Relaxed structures from a DFT study of these cases:
- Si on Ga's site with added H near the interface of pseudomorphic Al0.25Ga0.75N on GaN(0001)
- Si on Ga's site near the interface of pseudomorphic Al0.25Ga0.75N on GaN(0001)

They can include metastable forms and reference structures, such as a clean host or a free molecule. Learned potentials proposed many of the starting structures, and made any amorphous part.

A periodic cell (Al20Ga139HN160Si, charge +2), relaxed in r2SCAN:
321
Lattice="12.7344 0 0 0 11.0283 0 0 0 25.7721" pbc="T T T"
N 3.183 1.84 0.661
N 6.375 1.838 0.707
N 9.553 1.834 0.671
N 12.728 1.837 0.71
N 1.588 4.582 0.711
N 4.779 4.582 0.707
N 7.96 4.59 0.712
N 11.144 4.591 0.715
N 6.375 7.344 0.659
N 12.728 7.345 0.662
N 3.184 7.351 0.737
N 9.553 7.352 0.714
N 1.597 10.102 0.739
N 4.774 10.104 0.737
N 7.969 10.107 0.707
N 11.138 10.108 0.71
Ga 1.594 0.936 1.308
Ga 4.774 0.937 1.307
Ga 7.968 0.918 1.328
Ga 11.136 0.918 1.333
Ga 3.184 3.669 1.328
Ga 6.373 3.672 1.337
Ga 9.551 3.666 1.331
Ga 12.729 3.67 1.341
Ga 1.57 6.421 1.308
Ga 4.797 6.42 1.305
Ga 7.961 6.429 1.327
Ga 11.143 6.429 1.331
Ga 3.187 9.185 1.347
Ga 6.387 9.173 1.306
Ga 9.553 9.186 1.341
Ga 12.718 9.173 1.309
N 1.59 0.944 3.275
N 7.964 0.913 3.294
N 11.144 0.912 3.304
N 4.779 0.95 3.273
N 3.184 3.67 3.297
N 6.377 3.674 3.297
N 9.553 3.669 3.295
N 12.727 3.667 3.305
N 1.563 6.409 3.274
N 4.804 6.407 3.269
N 7.963 6.429 3.292
N 11.146 6.429 3.299
N 6.401 9.172 3.269
N 9.558 9.184 3.304
N 12.711 9.172 3.275
N 3.191 9.183 3.402
Ga 3.186 7.242 3.828
Ga 1.516 10.149 3.828
Ga 4.87 10.157 3.828
Ga 3.182 1.839 3.928
Ga 6.384 1.846 3.923
Ga 9.552 1.837 3.929
Ga 12.726 1.84 3.933
Ga 1.583 4.574 3.924
Ga 4.786 4.575 3.924
Ga 7.966 4.594 3.924
Ga 11.138 4.592 3.928
Ga 6.379 7.342 3.921
Ga 9.553 7.345 3.926
Ga 12.727 7.346 3.93
Ga 7.978 10.107 3.926
Ga 11.135 10.105 3.933
N 3.185 7.297 5.829
Ga 3.21 9.172 5.76
N 1.577 10.115 5.83
N 4.822 10.129 5.829
N 0.015 1.82 5.907
N 3.174 1.821 5.901
N 6.367 1.835 5.885
N 9.554 1.835 5.889
N 1.591 4.59 5.887
N 4.772 4.588 5.888
N 7.96 4.593 5.885
N 11.148 4.593 5.892
N 6.364 7.349 5.882
N 9.554 7.348 5.888
N 0.007 7.363 5.903
N 7.965 10.103 5.89
N 11.163 10.1 5.908
Ga 1.597 0.895 6.525
Ga 4.78 0.924 6.517
Ga 7.961 0.917 6.521
Ga 11.138 0.917 6.524
Ga 0 3.669 6.523
Ga 3.18 3.671 6.521
Ga 6.371 3.675 6.521
Ga 9.55 3.676 6.522
Ga 1.585 6.422 6.518
Ga 4.785 6.424 6.518
Ga 7.962 6.428 6.52
Ga 11.141 6.43 6.523
Ga 0.021 9.191 6.525
Ga 6.378 9.179 6.518
Ga 9.556 9.182 6.523
H 2.986 9.301 7.738
N 1.58 0.758 8.543
N 4.767 0.913 8.471
N 7.952 0.919 8.476
N 11.135 0.919 8.479
N 3.165 3.646 8.478
N 0.006 3.653 8.481
N 6.357 3.683 8.478
N 9.55 3.686 8.477
N 1.59 6.431 8.473
N 7.951 6.441 8.476
N 4.746 6.452 8.475
N 11.161 6.454 8.48
N 6.334 9.193 8.475
N 9.566 9.19 8.482
N 0.13 9.274 8.543
N 3.025 9.277 8.75
Ga 3.188 1.819 9.136
Ga 6.369 1.847 9.12
Ga 9.539 1.848 9.119
Ga 12.707 1.829 9.135
Ga 1.585 4.581 9.126
Ga 4.762 4.589 9.12
Ga 7.956 4.602 9.121
Ga 11.143 4.598 9.12
Ga 9.548 7.348 9.125
Ga 0.014 7.351 9.137
Ga 6.359 7.35 9.124
Ga 7.956 10.112 9.119
Ga 11.13 10.13 9.135
Ga 3.158 7.296 9.176
Si 1.519 10.147 9.206
Ga 4.811 10.152 9.175
N 1.558 10.125 10.963
N 3.175 1.834 11.07
N 6.357 1.837 11.069
N 9.542 1.84 11.065
N 12.724 1.837 11.074
N 1.587 4.598 11.072
N 4.762 4.599 11.068
N 7.953 4.599 11.069
N 11.135 4.599 11.068
N 3.172 7.347 11.097
N 6.356 7.354 11.068
N 9.544 7.35 11.072
N 12.732 7.356 11.071
N 4.77 10.116 11.096
N 7.945 10.11 11.067
N 11.134 10.113 11.074
Ga 1.58 0.946 11.726
Ga 4.773 0.932 11.74
Ga 7.952 0.922 11.72
Ga 11.124 0.926 11.728
Ga 3.177 3.68 11.725
Ga 6.362 3.679 11.708
Ga 9.542 3.678 11.719
Ga 12.723 3.683 11.713
Ga 1.577 6.425 11.742
Ga 4.778 6.429 11.734
Ga 7.95 6.433 11.721
Ga 11.131 6.432 11.723
Ga 3.182 9.188 11.71
Ga 6.368 9.184 11.734
Ga 9.535 9.188 11.711
Ga 12.701 9.181 11.725
N 6.358 3.678 13.647
N 12.728 3.675 13.649
N 3.163 9.198 13.635
N 9.543 9.191 13.648
N 1.615 0.93 13.661
N 4.737 0.94 13.68
N 7.982 0.938 13.67
N 11.104 0.938 13.673
N 3.175 3.639 13.672
N 9.544 3.642 13.67
N 1.552 6.45 13.681
N 4.798 6.452 13.678
N 7.92 6.453 13.672
N 11.168 6.453 13.671
N 6.358 9.154 13.678
N 12.733 9.159 13.661
Al 3.177 1.839 14.288
Ga 6.363 1.842 14.302
Al 9.541 1.841 14.285
Ga 12.724 1.84 14.3
Ga 1.584 4.592 14.305
Ga 4.769 4.593 14.303
Ga 7.951 4.596 14.298
Ga 11.135 4.596 14.3
Ga 3.175 7.354 14.3
Al 6.362 7.352 14.29
Ga 9.543 7.353 14.299
Al 12.726 7.352 14.287
Ga 1.582 10.111 14.309
Ga 4.767 10.111 14.299
Ga 7.952 10.112 14.302
Ga 11.131 10.111 14.299
N 3.174 1.837 16.172
N 9.545 1.838 16.172
N 6.361 1.874 16.249
N 12.73 1.873 16.245
N 4.799 4.577 16.25
N 7.921 4.577 16.246
N 11.168 4.578 16.247
N 3.177 7.391 16.245
N 6.361 7.352 16.176
N 9.545 7.388 16.247
N 12.728 7.355 16.172
N 1.616 10.092 16.249
N 4.735 10.09 16.245
N 7.983 10.092 16.248
N 11.107 10.09 16.245
N 1.555 4.577 16.25
Ga 1.591 0.924 16.863
Ga 4.762 0.922 16.858
Ga 7.96 0.923 16.859
Ga 11.13 0.923 16.857
Ga 3.177 3.668 16.861
Al 6.361 3.676 16.854
Ga 9.544 3.669 16.857
Al 12.728 3.676 16.854
Ga 1.579 6.438 16.859
Ga 4.776 6.437 16.859
Ga 7.947 6.436 16.859
Ga 11.143 6.437 16.858
Al 3.177 9.19 16.858
Ga 6.361 9.182 16.859
Al 9.544 9.19 16.853
Ga 12.727 9.183 16.863
N 6.362 3.675 18.742
N 12.73 3.674 18.741
N 3.178 9.189 18.744
N 9.546 9.19 18.741
N 1.62 0.936 18.813
N 4.737 0.936 18.81
N 7.987 0.937 18.81
N 11.106 0.937 18.809
N 3.179 3.636 18.812
N 9.546 3.637 18.808
N 1.555 6.452 18.811
N 4.803 6.452 18.811
N 7.921 6.451 18.81
N 11.172 6.452 18.81
N 6.361 9.152 18.811
N 12.73 9.151 18.813
Al 3.179 1.836 19.417
Ga 6.362 1.843 19.416
Al 9.547 1.837 19.413
Ga 12.73 1.843 19.417
Ga 1.581 4.591 19.416
Ga 4.777 4.591 19.416
Ga 7.949 4.59 19.415
Ga 11.143 4.59 19.415
Ga 3.179 7.358 19.419
Al 6.363 7.351 19.416
Ga 9.547 7.358 19.414
Al 12.73 7.351 19.417
Ga 1.593 10.104 19.42
Ga 4.765 10.105 19.418
Ga 7.96 10.105 19.416
Ga 11.132 10.105 19.417
N 3.181 1.834 21.306
N 9.549 1.836 21.301
N 6.364 7.351 21.305
N 12.732 7.351 21.306
N 6.364 1.873 21.373
N 12.732 1.873 21.374
N 1.556 4.575 21.373
N 4.806 4.575 21.373
N 7.924 4.574 21.371
N 11.172 4.574 21.371
N 3.181 7.389 21.377
N 9.549 7.388 21.37
N 1.623 10.088 21.378
N 4.739 10.088 21.377
N 7.989 10.088 21.373
N 11.108 10.088 21.374
Ga 1.595 0.92 21.975
Ga 4.767 0.919 21.974
Ga 7.964 0.921 21.97
Ga 11.132 0.921 21.971
Ga 3.181 3.667 21.969
Al 6.366 3.674 21.971
Ga 9.548 3.666 21.972
Al 12.731 3.674 21.972
Ga 1.583 6.434 21.975
Ga 4.778 6.435 21.974
Ga 7.952 6.434 21.97
Ga 11.145 6.434 21.971
Al 3.181 9.188 21.979
Ga 6.365 9.181 21.974
Al 9.548 9.187 21.972
Ga 12.732 9.181 21.975
N 1.624 0.933 23.939
N 4.741 0.934 23.938
N 7.995 0.937 23.929
N 11.105 0.937 23.93
N 3.182 3.632 23.928
N 9.55 3.633 23.932
N 6.368 3.674 23.866
N 12.731 3.673 23.868
N 1.558 6.45 23.939
N 7.926 6.449 23.929
N 11.175 6.449 23.93
N 4.807 6.45 23.937
N 0 9.149 23.939
N 6.365 9.149 23.937
N 3.183 9.187 23.88
N 9.55 9.186 23.866
Al 3.183 1.837 24.53
Ga 6.372 1.841 24.521
Al 9.551 1.836 24.537
Ga 12.728 1.84 24.522
Ga 1.586 4.585 24.522
Ga 4.779 4.585 24.52
Ga 7.956 4.59 24.524
Ga 11.144 4.59 24.527
Al 6.371 7.347 24.529
Al 12.73 7.347 24.531
Ga 3.183 7.353 24.532
Ga 9.55 7.353 24.526
Ga 1.595 10.103 24.533
Ga 4.771 10.104 24.532
Ga 7.966 10.107 24.521
Ga 11.135 10.107 24.522

A periodic cell (Al20Ga139HN160Si, charge +2), relaxed in r2SCAN:
321
Lattice="12.7344 0 0 0 11.0283 0 0 0 25.7721" pbc="T T T"
N 3.178 1.843 0.676
N 6.36 1.844 0.722
N 9.543 1.842 0.674
N 12.727 1.845 0.719
N 1.584 4.598 0.722
N 4.77 4.599 0.722
N 7.95 4.598 0.72
N 11.138 4.598 0.719
N 3.177 7.357 0.721
N 6.359 7.356 0.677
N 9.544 7.358 0.72
N 12.728 7.355 0.675
N 1.587 10.112 0.722
N 4.768 10.113 0.721
N 7.953 10.112 0.721
N 11.133 10.113 0.72
Ga 1.59 0.929 1.331
Ga 4.764 0.925 1.337
Ga 7.957 0.926 1.336
Ga 11.13 0.927 1.333
Ga 3.178 3.675 1.337
Ga 6.36 3.681 1.349
Ga 9.543 3.675 1.335
Ga 12.727 3.681 1.347
Ga 1.581 6.44 1.337
Ga 4.773 6.44 1.339
Ga 7.947 6.44 1.335
Ga 11.14 6.439 1.335
Ga 3.179 9.193 1.344
Ga 6.36 9.188 1.338
Ga 9.542 9.194 1.347
Ga 12.725 9.187 1.331
N 1.584 0.929 3.297
N 4.763 0.923 3.305
N 7.95 0.925 3.299
N 11.13 0.927 3.299
N 3.175 3.679 3.303
N 6.356 3.682 3.308
N 9.541 3.681 3.297
N 12.725 3.683 3.307
N 1.582 6.441 3.304
N 4.766 6.441 3.305
N 7.946 6.44 3.298
N 11.135 6.439 3.299
N 3.176 9.194 3.306
N 6.354 9.194 3.304
N 9.538 9.196 3.307
N 12.721 9.192 3.296
Ga 3.175 1.844 3.925
Ga 6.358 1.844 3.924
Ga 9.538 1.846 3.924
Ga 12.722 1.845 3.917
Ga 1.583 4.601 3.923
Ga 4.766 4.602 3.927
Ga 7.95 4.602 3.924
Ga 11.131 4.601 3.923
Ga 3.175 7.358 3.926
Ga 6.358 7.357 3.929
Ga 9.54 7.355 3.921
Ga 12.724 7.356 3.923
Ga 1.58 10.116 3.895
Ga 4.765 10.114 3.926
Ga 7.946 10.116 3.924
Ga 11.129 10.117 3.915
N 3.168 1.841 5.899
N 6.353 1.845 5.889
N 9.537 1.847 5.886
N 12.724 1.844 5.891
N 1.582 4.604 5.89
N 4.76 4.604 5.896
N 7.948 4.602 5.887
N 11.134 4.603 5.89
N 3.17 7.37 5.908
N 6.355 7.357 5.894
N 9.54 7.356 5.886
N 12.725 7.362 5.896
N 1.575 10.118 5.864
N 4.753 10.112 5.907
N 7.942 10.115 5.892
N 11.129 10.117 5.888
Ga 1.575 0.921 6.473
Ga 4.768 0.928 6.512
Ga 7.946 0.928 6.511
Ga 11.124 0.93 6.504
Ga 3.17 3.683 6.512
Ga 6.358 3.684 6.513
Ga 9.539 3.686 6.512
Ga 12.724 3.686 6.51
Ga 1.581 6.437 6.513
Ga 4.766 6.442 6.516
Ga 7.949 6.437 6.513
Ga 11.129 6.44 6.509
Ga 3.152 9.208 6.49
Ga 6.353 9.192 6.514
Ga 9.534 9.192 6.504
Ga 12.72 9.202 6.467
N 1.566 0.794 8.487
N 4.762 0.92 8.479
N 7.947 0.928 8.473
N 11.127 0.93 8.466
N 0.004 3.666 8.477
N 3.159 3.656 8.478
N 6.353 3.687 8.477
N 9.546 3.692 8.473
N 1.586 6.441 8.483
N 7.949 6.444 8.476
N 4.743 6.46 8.486
N 11.152 6.459 8.474
N 6.326 9.196 8.482
N 9.551 9.194 8.469
N 0.089 9.272 8.472
N 3.012 9.288 8.54
Si 1.523 10.145 8.989
Ga 3.181 1.825 9.107
Ga 6.362 1.848 9.11
Ga 12.703 1.838 9.107
Ga 9.534 1.856 9.104
Ga 1.584 4.596 9.115
Ga 4.757 4.596 9.1
Ga 7.952 4.604 9.109
Ga 11.14 4.604 9.105
Ga 0.005 7.362 9.103
Ga 3.155 7.368 9.109
Ga 6.359 7.355 9.111
Ga 9.543 7.355 9.109
Ga 4.75 10.13 9.108
Ga 7.946 10.12 9.095
Ga 11.118 10.137 9.097
N 1.398 10.176 10.798
H 2.032 9.405 10.993
N 11.102 10.129 11.046
N 0.001 1.833 11.057
N 3.184 1.821 11.055
N 6.367 1.831 11.066
N 9.549 1.85 11.056
N 1.597 4.607 11.07
N 4.772 4.57 11.058
N 7.96 4.597 11.065
N 11.145 4.599 11.061
N 3.199 7.347 11.077
N 0.006 7.367 11.053
N 6.37 7.351 11.069
N 9.553 7.352 11.065
N 4.833 10.12 11.068
N 7.976 10.125 11.052
Ga 4.787 0.936 11.732
Ga 7.967 0.931 11.713
Ga 11.126 0.935 11.712
Ga 1.592 0.96 11.704
Ga 3.179 3.671 11.715
Ga 6.379 3.667 11.701
Ga 9.551 3.682 11.711
Ga 12.732 3.683 11.7
Ga 1.582 6.433 11.733
Ga 4.822 6.367 11.719
Ga 7.969 6.425 11.716
Ga 11.139 6.427 11.71
Ga 6.458 9.185 11.718
Ga 9.539 9.187 11.7
Ga 12.609 9.174 11.705
Ga 3.637 8.976 11.911
N 1.633 0.913 13.637
N 0.005 3.669 13.638
N 6.373 3.675 13.642
N 0.014 9.159 13.634
N 9.56 9.189 13.64
N 4.753 0.934 13.675
N 7.996 0.936 13.666
N 11.116 0.936 13.66
N 3.186 3.631 13.665
N 9.556 3.642 13.664
N 1.567 6.449 13.675
N 4.811 6.445 13.668
N 7.934 6.451 13.668
N 11.183 6.452 13.661
N 3.221 9.175 13.704
N 6.376 9.154 13.669
Ga 0 1.834 14.29
Al 3.19 1.832 14.283
Ga 6.382 1.844 14.302
Al 9.555 1.842 14.281
Ga 1.592 4.582 14.3
Ga 4.783 4.579 14.303
Ga 7.966 4.594 14.297
Ga 11.147 4.593 14.295
Al 0.003 7.349 14.281
Ga 3.187 7.305 14.347
Al 6.379 7.346 14.29
Ga 9.557 7.35 14.296
Ga 1.592 10.106 14.293
Ga 7.977 10.113 14.305
Ga 11.142 10.115 14.297
Ga 4.824 10.135 14.354
N 3.186 1.832 16.166
N 9.557 1.837 16.167
N 0.009 1.868 16.234
N 6.373 1.873 16.247
N 1.565 4.575 16.243
N 4.809 4.573 16.246
N 7.932 4.576 16.244
N 11.18 4.576 16.241
N 0.006 7.355 16.163
N 6.37 7.351 16.174
N 9.556 7.387 16.242
N 1.632 10.085 16.231
N 7.997 10.09 16.247
N 11.121 10.089 16.238
N 3.189 7.379 16.267
N 4.757 10.093 16.272
Ga 1.603 0.919 16.861
Ga 4.775 0.931 16.874
Ga 7.973 0.923 16.864
Ga 11.141 0.922 16.858
Al 0.003 3.672 16.852
Ga 3.185 3.665 16.863
Al 6.374 3.675 16.858
Ga 9.556 3.668 16.859
Ga 1.581 6.43 16.87
Ga 4.794 6.429 16.875
Ga 7.96 6.434 16.862
Ga 11.153 6.435 16.858
Ga 0.005 9.18 16.862
Al 3.19 9.187 16.865
Ga 6.383 9.177 16.876
Al 9.558 9.187 16.855
N 0.002 3.673 18.737
N 6.369 3.676 18.742
N 3.185 9.19 18.745
N 9.555 9.19 18.739
N 1.627 0.935 18.807
N 4.744 0.94 18.817
N 7.995 0.938 18.811
N 11.113 0.937 18.806
N 3.185 3.636 18.809
N 9.553 3.638 18.808
N 1.559 6.45 18.814
N 4.812 6.45 18.817
N 7.929 6.452 18.81
N 11.179 6.452 18.807
N 0.004 9.152 18.807
N 6.372 9.151 18.818
Ga 0.002 1.844 19.422
Al 3.184 1.838 19.424
Ga 6.371 1.846 19.426
Al 9.554 1.839 19.419
Ga 1.586 4.589 19.424
Ga 4.783 4.588 19.426
Ga 7.956 4.591 19.423
Ga 11.151 4.591 19.42
Al 0.001 7.352 19.422
Ga 3.185 7.357 19.426
Al 6.372 7.35 19.426
Ga 9.554 7.359 19.422
Ga 1.599 10.105 19.427
Ga 4.772 10.106 19.427
Ga 7.97 10.106 19.426
Ga 11.139 10.106 19.422
N 3.182 1.839 21.307
N 9.551 1.839 21.304
N -0.001 7.354 21.306
N 6.367 7.352 21.309
N 0 1.877 21.374
N 6.367 1.877 21.377
N 1.558 4.576 21.375
N 4.807 4.576 21.377
N 7.926 4.577 21.375
N 11.175 4.577 21.373
N 3.183 7.391 21.377
N 9.551 7.391 21.374
N 1.624 10.091 21.377
N 4.742 10.091 21.378
N 7.992 10.092 21.377
N 11.11 10.091 21.374
Ga 1.597 0.924 21.983
Ga 4.768 0.924 21.983
Ga 7.966 0.924 21.983
Ga 11.135 0.924 21.981
Ga 3.182 3.669 21.984
Al 6.366 3.677 21.984
Ga 9.55 3.67 21.98
Al 12.733 3.677 21.982
Ga 1.584 6.438 21.982
Ga 4.781 6.437 21.983
Ga 7.952 6.438 21.983
Ga 11.148 6.438 21.981
Al 3.183 9.191 21.984
Ga 6.367 9.184 21.983
Al 9.55 9.191 21.982
Ga 12.733 9.184 21.983
N 1.623 0.942 23.939
N 4.737 0.942 23.938
N 7.99 0.942 23.938
N 11.104 0.942 23.936
N 3.18 3.639 23.939
N 9.547 3.639 23.936
N 6.363 3.679 23.875
N 12.731 3.679 23.873
N 1.553 6.455 23.937
N 4.806 6.456 23.939
N 7.92 6.456 23.938
N 11.174 6.456 23.936
N 3.18 9.193 23.876
N 6.363 9.153 23.938
N 9.547 9.193 23.874
N 12.73 9.153 23.938
Al 3.18 1.841 24.546
Ga 6.363 1.845 24.537
Al 9.546 1.841 24.545
Ga 12.73 1.846 24.535
Ga 1.584 4.595 24.537
Ga 4.775 4.596 24.538
Ga 7.951 4.595 24.536
Ga 11.142 4.596 24.535
Ga 3.18 7.358 24.536
Al 6.363 7.355 24.547
Ga 9.547 7.359 24.536
Al 12.73 7.354 24.545
Ga 1.591 10.11 24.537
Ga 4.768 10.11 24.537
Ga 7.959 10.11 24.536
Ga 11.134 10.11 24.535

A periodic cell (Al20Ga139HN160Si, charge +1, net moment 1 μB), relaxed in r2SCAN:
321
Lattice="12.7344 0 0 0 11.0283 0 0 0 25.7721" pbc="T T T"
N 3.184 1.84 0.655
N 6.375 1.838 0.703
N 9.553 1.835 0.666
N 12.728 1.838 0.705
N 1.588 4.583 0.705
N 4.779 4.582 0.702
N 7.96 4.59 0.708
N 11.144 4.591 0.711
N 6.375 7.344 0.653
N 12.728 7.345 0.656
N 3.184 7.35 0.728
N 9.553 7.352 0.71
N 1.597 10.103 0.73
N 4.774 10.104 0.728
N 7.969 10.108 0.703
N 11.138 10.108 0.705
Ga 1.595 0.935 1.308
Ga 4.774 0.936 1.308
Ga 7.968 0.918 1.329
Ga 11.136 0.918 1.333
Ga 3.184 3.669 1.328
Ga 6.373 3.673 1.338
Ga 9.552 3.666 1.331
Ga 12.729 3.67 1.342
Ga 1.571 6.422 1.308
Ga 4.797 6.421 1.306
Ga 7.96 6.429 1.328
Ga 11.144 6.43 1.332
Ga 3.187 9.185 1.347
Ga 6.386 9.173 1.306
Ga 9.553 9.186 1.342
Ga 12.719 9.173 1.309
N 1.59 0.943 3.27
N 4.779 0.949 3.269
N 7.965 0.914 3.291
N 11.144 0.912 3.3
N 3.184 3.67 3.293
N 6.377 3.674 3.294
N 9.553 3.669 3.292
N 12.728 3.668 3.302
N 1.564 6.41 3.27
N 4.804 6.408 3.264
N 7.964 6.429 3.288
N 11.146 6.429 3.295
N 6.401 9.172 3.265
N 9.558 9.184 3.301
N 12.712 9.173 3.27
N 3.191 9.183 3.383
Ga 3.186 7.249 3.831
Ga 1.521 10.147 3.83
Ga 4.864 10.153 3.831
Ga 3.182 1.839 3.929
Ga 6.383 1.845 3.924
Ga 9.552 1.837 3.93
Ga 12.727 1.839 3.934
Ga 1.584 4.576 3.925
Ga 4.785 4.576 3.925
Ga 7.966 4.593 3.926
Ga 11.139 4.592 3.929
Ga 6.378 7.342 3.922
Ga 9.553 7.346 3.927
Ga 12.728 7.346 3.93
Ga 7.977 10.107 3.927
Ga 11.137 10.105 3.934
N 3.185 7.295 5.825
Ga 3.21 9.172 5.796
N 1.574 10.116 5.826
N 4.824 10.13 5.825
N 0.013 1.821 5.906
N 3.174 1.822 5.9
N 6.367 1.835 5.884
N 9.553 1.835 5.889
N 1.59 4.59 5.886
N 4.772 4.588 5.888
N 7.96 4.593 5.885
N 11.147 4.593 5.891
N 6.364 7.349 5.881
N 9.553 7.348 5.888
N 0.007 7.363 5.902
N 7.965 10.103 5.889
N 11.162 10.1 5.907
Ga 1.596 0.895 6.526
Ga 4.78 0.924 6.518
Ga 7.96 0.916 6.523
Ga 11.138 0.917 6.526
Ga 0 3.669 6.525
Ga 3.18 3.671 6.522
Ga 6.371 3.675 6.523
Ga 9.55 3.676 6.524
Ga 1.586 6.422 6.519
Ga 4.785 6.424 6.52
Ga 7.962 6.428 6.522
Ga 11.141 6.431 6.525
Ga 0.02 9.192 6.527
Ga 6.378 9.179 6.52
Ga 9.556 9.182 6.525
H 2.99 9.296 7.752
N 1.58 0.757 8.547
N 4.768 0.913 8.474
N 7.952 0.919 8.479
N 11.135 0.919 8.482
N 3.165 3.646 8.481
N 0.006 3.652 8.484
N 6.358 3.683 8.481
N 9.551 3.686 8.48
N 1.59 6.43 8.476
N 7.952 6.441 8.479
N 4.747 6.452 8.478
N 11.161 6.454 8.483
N 6.335 9.192 8.478
N 9.566 9.189 8.485
N 0.13 9.274 8.547
N 3.025 9.277 8.766
Ga 3.188 1.818 9.137
Ga 6.369 1.847 9.121
Ga 9.539 1.848 9.12
Ga 12.708 1.828 9.137
Ga 1.586 4.581 9.128
Ga 4.762 4.588 9.121
Ga 7.956 4.602 9.122
Ga 11.143 4.598 9.122
Ga 9.548 7.349 9.127
Ga 0.015 7.351 9.138
Ga 6.359 7.35 9.126
Ga 7.956 10.112 9.121
Ga 11.132 10.13 9.137
Ga 3.159 7.295 9.181
Si 1.517 10.148 9.212
Ga 4.811 10.152 9.179
N 1.556 10.126 10.97
N 3.174 1.834 11.076
N 6.356 1.837 11.073
N 9.541 1.84 11.07
N 12.723 1.837 11.079
N 1.586 4.598 11.078
N 4.762 4.598 11.073
N 7.953 4.599 11.074
N 11.134 4.599 11.073
N 3.171 7.346 11.105
N 6.356 7.354 11.073
N 9.543 7.35 11.077
N 12.731 7.356 11.076
N 4.771 10.117 11.104
N 7.945 10.111 11.072
N 11.133 10.114 11.079
Ga 1.579 0.947 11.727
Ga 4.773 0.932 11.741
Ga 7.951 0.922 11.72
Ga 11.123 0.926 11.729
Ga 3.177 3.68 11.726
Ga 6.361 3.679 11.709
Ga 9.541 3.678 11.72
Ga 12.723 3.683 11.714
Ga 1.576 6.425 11.743
Ga 4.778 6.428 11.736
Ga 7.95 6.433 11.722
Ga 11.131 6.432 11.724
Ga 3.181 9.188 11.712
Ga 6.368 9.184 11.735
Ga 9.534 9.188 11.712
Ga 12.7 9.181 11.727
N 3.164 9.198 13.64
N 1.615 0.93 13.667
N 4.737 0.94 13.685
N 7.982 0.938 13.675
N 11.103 0.938 13.678
N 3.175 3.639 13.677
N 9.544 3.642 13.675
N 6.359 3.678 13.651
N 12.728 3.675 13.654
N 1.551 6.449 13.686
N 4.799 6.452 13.684
N 7.92 6.452 13.676
N 11.168 6.453 13.676
N 6.359 9.154 13.683
N 9.543 9.191 13.652
N 12.732 9.159 13.666
Al 3.176 1.839 14.288
Ga 6.364 1.842 14.302
Al 9.541 1.841 14.285
Ga 12.724 1.84 14.3
Ga 1.584 4.591 14.305
Ga 4.769 4.593 14.303
Ga 7.952 4.596 14.297
Ga 11.135 4.596 14.299
Ga 3.175 7.353 14.299
Al 6.362 7.351 14.291
Ga 9.543 7.353 14.299
Al 12.726 7.352 14.288
Ga 1.582 10.111 14.309
Ga 4.767 10.111 14.299
Ga 7.953 10.112 14.301
Ga 11.131 10.111 14.299
N 3.174 1.837 16.175
N 9.544 1.838 16.174
N 12.729 1.873 16.248
N 7.921 4.577 16.249
N 11.168 4.578 16.249
N 3.177 7.391 16.248
N 6.361 7.352 16.178
N 9.545 7.388 16.249
N 12.728 7.355 16.174
N 4.735 10.09 16.248
N 11.106 10.09 16.248
N 6.361 1.874 16.251
N 1.555 4.577 16.253
N 4.799 4.577 16.252
N 1.616 10.092 16.252
N 7.984 10.092 16.251
Ga 1.591 0.923 16.861
Ga 4.762 0.922 16.856
Ga 7.959 0.923 16.858
Ga 11.129 0.923 16.856
Ga 3.177 3.668 16.86
Al 6.361 3.676 16.853
Ga 9.544 3.669 16.855
Al 12.728 3.676 16.853
Ga 1.579 6.438 16.857
Ga 4.775 6.437 16.858
Ga 7.947 6.436 16.857
Ga 11.142 6.437 16.857
Al 3.177 9.19 16.856
Ga 6.361 9.183 16.857
Al 9.544 9.19 16.852
Ga 12.726 9.183 16.861
N 6.362 3.675 18.741
N 12.73 3.674 18.741
N 3.178 9.189 18.743
N 9.546 9.19 18.74
N 1.62 0.936 18.812
N 4.737 0.936 18.81
N 7.987 0.937 18.81
N 11.105 0.937 18.809
N 3.179 3.636 18.812
N 9.546 3.637 18.808
N 1.554 6.452 18.81
N 4.803 6.452 18.811
N 7.921 6.451 18.81
N 11.172 6.452 18.809
N 6.362 9.152 18.81
N 12.73 9.151 18.812
Al 3.179 1.836 19.415
Ga 6.363 1.843 19.413
Al 9.547 1.837 19.411
Ga 12.73 1.843 19.415
Ga 1.581 4.591 19.414
Ga 4.777 4.591 19.414
Ga 7.949 4.59 19.413
Ga 11.143 4.59 19.413
Ga 3.179 7.358 19.416
Al 6.363 7.351 19.413
Ga 9.547 7.358 19.413
Al 12.73 7.351 19.415
Ga 1.593 10.104 19.418
Ga 4.765 10.105 19.416
Ga 7.96 10.105 19.413
Ga 11.132 10.105 19.415
N 3.181 1.834 21.303
N 9.549 1.837 21.298
N 6.364 7.351 21.302
N 12.732 7.351 21.303
N 6.364 1.873 21.37
N 12.732 1.873 21.371
N 1.555 4.575 21.37
N 4.806 4.575 21.37
N 7.924 4.574 21.369
N 11.172 4.574 21.368
N 3.181 7.389 21.373
N 9.549 7.388 21.368
N 1.623 10.088 21.374
N 4.739 10.088 21.373
N 7.989 10.088 21.37
N 11.108 10.088 21.371
Ga 1.595 0.92 21.973
Ga 4.767 0.92 21.972
Ga 7.964 0.921 21.968
Ga 11.132 0.921 21.97
Ga 3.181 3.667 21.967
Al 6.366 3.674 21.969
Ga 9.548 3.666 21.971
Al 12.731 3.674 21.97
Ga 1.583 6.435 21.973
Ga 4.779 6.435 21.972
Ga 7.952 6.434 21.968
Ga 11.145 6.434 21.969
Al 3.181 9.188 21.976
Ga 6.365 9.181 21.972
Al 9.548 9.187 21.97
Ga 12.732 9.181 21.973
N 1.624 0.934 23.933
N 4.741 0.934 23.932
N 7.996 0.937 23.925
N 11.105 0.937 23.926
N 3.182 3.633 23.923
N 9.55 3.633 23.928
N 6.368 3.674 23.861
N 12.731 3.673 23.863
N 1.557 6.45 23.933
N 7.926 6.449 23.925
N 11.175 6.449 23.926
N 4.808 6.45 23.932
N 0 9.149 23.933
N 6.366 9.149 23.932
N 3.183 9.187 23.874
N 9.551 9.186 23.862
Al 3.183 1.837 24.528
Ga 6.372 1.841 24.52
Al 9.551 1.836 24.536
Ga 12.728 1.841 24.522
Ga 1.586 4.585 24.521
Ga 4.779 4.585 24.519
Ga 7.956 4.59 24.524
Ga 11.144 4.59 24.526
Al 6.37 7.347 24.527
Al 12.73 7.347 24.529
Ga 3.183 7.353 24.53
Ga 9.551 7.353 24.525
Ga 1.595 10.103 24.531
Ga 4.771 10.104 24.53
Ga 7.966 10.107 24.52
Ga 11.135 10.107 24.522
